DFT results

MACE-MPA-0 (machine-learned potential) gives CoSnTi [P6_3/mmc] (remark: without LO-TO splitting) a highest optical phonon frequency at Γ of 284 cm⁻¹.
DFT-PBEsol gives Ni2PdPt [R-3m] (remark: without LO-TO splitting) a highest optical phonon frequency at Γ of 266 cm⁻¹.
DFT-PBEsol predicts that BaNi2Si [P63/mmc] (remark: without LO-TO splitting) has a highest optical phonon frequency at Γ of 365 cm⁻¹.
DFT-r2SCAN predicts that Ag4Ba3Sn2 [C2/m] (remark: without LO-TO splitting) has a highest optical phonon frequency at Γ of 164 cm⁻¹.